Calculations on C10H14O4Pt in P-1, #2 (under 1.5 GPa) with mBJ yield an electron band mass of 3.83 m_e. Calculations on AlGa6PSb6 in Imm2, #44 with r²SCAN yield an electron band mass of 0.05 m_e. Calculations on Rb2ZnCl2Br2 in I4/mmm with PBEsol yield an electron band mass of 0.46 m_e. With rVV10, we obtain for C10H6Ga2F4N4 in C2/m, #12 (uniaxial strain ∥ [001]: +3%, transverse dimensions constant) an electron band mass of 2.46 m_e.